Compound  Symmetry  Theory  Magnetic moment [μB per atom]
alpha-Zr₂N₂S  -  DFT (LDA)  0.00
orthorhombic SrSnO3  Pnma  DFT (r2SCAN)  0.00
CsVO₃  Imma  DFT (r2SCAN)  0.00
Li₄Ba₃Ti₂N₆  P2₁/c  r²SCANh  0.00